First-principles data

With r2SCAN meta-GGA, we obtain for Zr2FePdSb2 (space group I-42d) (at 300 K) a lattice thermal conductivity of 10 W/(m K), an isotopically pure lattice thermal conductivity of 10 W/(m K), a lattice thermal conductivity in 100 nm grains of 6.1 W/(m K), a lattice thermal diffusivity of 5.1 mm²/s, an isochoric heat capacity of 1.95 MJ/(m³ K) and a heat capacity weighted anharmonic linewidth percent of frequency of 0.56.